dissociation of adsorbed RhCl into adsorbed Rh and Cl on Rh(111) | rev-vdW-DF2 (remark: this method missed its lab check) | reaction barrier measured from the adsorbed reactant 0.23 eV
CH3CCH* → CH3CC* + H* on Cu(111) | RPBE//rev-vdW-DF2 | reaction barrier measured from the adsorbed reactant 1.38 eV | transition-state energy referenced to the vapour-phase reactant 0.92 eV
bond-breaking step MoO2Cl2* → MoOCl2* + O* on hydrogen-precovered molybdenum (110), 5.3 H nm⁻², 1.12 nm² cell | optB88-vdW//rev-vdW-DF2 (remark: the same calculation in rev-vdW-DF2 missed its lab check on clean surfaces' barriers; it may split as it lands) | reaction barrier measured from the adsorbed reactant 0.30 eV
SiH3Cl* dissociation into SiH3* and Cl* on the Si-terminated C49-TiSi2(021) surface (a < c < b) | RPBE//rev-vdW-DF2 (remark: further bonds break past the saddle; the reactant is unbound in this method, so this means little) | reaction barrier measured from the adsorbed reactant 0.17 eV